SnReS2Se2 (C2/m) was studied in r2SCAN+rVV10, where its mean distance from the Re site to its 6 nearest neighbours equals 2.477 Å.